DFT results

Pd3Cu2Ga (space group Cmmm) was studied in r²SCAN, where its perceptual lightness L* equals 81, its CIE a* equals -1, its b* value equals 5 and its C*ab equals 5.